DFT results

Calculations on monoclinic Nb$_3$SeS$_3$ (space group P2$_1$/m, #11) with r²SCAN+rVV10 yield a formation energy of -1.25 eV atom⁻¹.
Calculations on brownmillerite Sr$_2$ScGaO$_5$ with DFT-HSE06 yield a computed energy gap of 4.53 eV.
Calculations on the (001) facet of orthorhombic Fe$_4$Ni$_5$Zn (space group Pmmm, #47) (slab: large) with RPBE yield an E$_{ads}$ of OH (RPBE) of -0.37 eV, an E$_{ads}$ of OOH (RPBE) of 2.95 eV and an E$_{ads}$(OH) − E$_{ads}$(OOH) (RPBE) of -3.32 eV.
With DFT-r2SCAN, we obtain for dilute-limit Li incorporation in tetragonal MnFeCo$_2$ (space group P4/mmm, #123) a solution energy of Li relative to its pure element of 1.16 eV, an E$_{sol}$(Li) at the solubility limit of 1.16 eV and a relaxation volume of the Li solute of 0.6 Å³.